{"compound": "bare Ru(0001) versus amorphous SiO2 with 4.1 OH per nm²", "system": "initial uptake of tricarbonyl(trimethylenemethane)ruthenium after the inhibitor iodoethane (100 Pa; a layer with a one-molecule gap in each cell wherever it stays), precursor at 10 Pa", "method": "transition-state theory on optB88-vdW//r2SCAN+rVV10 (no better than guessing on published processes)", "remark": "r2SCAN+rVV10 missed its lab check on sticking probabilities; first steps on ideal surfaces, not a film's selectivity; one patch of a glass that a learned potential made; the reference surface relaxed to a lower form; the slab has a lower form; this approach missed its lab check on selectivity; uptake on Ru(0001) may be too high", "log10 of the uptake rate on Ru(0001) over that on SiO2 (150 °C)": 4.6}